We ran r²SCAN on RhAgCu2 in P4/mmm (at the lattice parameters of NiAgCu2) (remark: without LO-TO splitting) and found that its highest-frequency Γ mode without LO–TO splitting is 274 cm-1.